First-principles data

## inward diffusion of Cl at the Si/Ti-terminated C54-TiSi2(131) surface, axes a < b < c, 1.4 Cl atoms/nm², from its most stable site on the surface to that 2.15 to 4.3 Å deep
r²SCAN+rVV10 + harmonic transition-state theory on rescaled rev-vdW-DF2 geometries and vibrations results
remark: not checked against measurements; rough, as the saddle is mainly a motion of other atoms; the saddle leads to a state with a displaced host atom
log10 k (k in s⁻¹) at 200 °C: -61.4
log10 k (k in s⁻¹) at 300 °C: -48.7
log10 k (k in s⁻¹) at 400 °C: -39.8

## O diffusion into the Al-terminated NiAl(100) surface, 1.5 O/nm², most stable surface site → most stable subsurface site within the top 2.15 Å
r²SCAN+rVV10 + harmonic transition-state theory on rescaled rev-vdW-DF2 geometries and vibrations results
remark: not checked against measurements; run without spin, though it may be magnetic
log10 k (k in s⁻¹) at 200 °C: -24.9
log10 k (k in s⁻¹) at 300 °C: -18.3
log10 k (k in s⁻¹) at 400 °C: -13.7

## inward F diffusion at Mo(111), θ_F = 5.8 nm⁻² (3 atoms/cell), least-bound adatom, IS: lowest on-surface minimum, FS: lowest subsurface minimum at depth ≤ 2.15 Å, rest of the adlayer still adsorbed
RPBE + harmonic transition-state theory on rescaled rev-vdW-DF2 geometries and vibrations results
remark: not checked against measurements; metastable, as a structure with another adatom moved lies lower; a lower route may have been missed
log10 k (k in s⁻¹) at 200 °C: -50.0
log10 k (k in s⁻¹) at 300 °C: -39.1
log10 k (k in s⁻¹) at 400 °C: -31.5

## a-SiCN:H with 21 at.% H (modeled as Si46N32C26H28), reaction Si-H + H2 → Si-H + H2 of one molecule with one Si-H bond, one 1.47 Å bond chosen for a low-energy saddle point, first coordination shell 1 H + 2 N + 1 C around the attacked Si and 1 Si around the leaving H
transition-state theory on r²SCAN+rVV10 results
remark: not checked against measurements; the glass is a bond-switching model; this glass's gap and easiest reactions may be those of defects; may be several orders of magnitude too high; the highest of 2 saddles; the H passes by way of another atom; no tunnelling or back reaction
log10 of the rate constant in s⁻¹ from the pre-reaction complex at 25 °C: -8.6
log₁₀ k_eff (effective rate per bond in s⁻¹, equilibrium with 1 bar gas, 25 °C): -31.6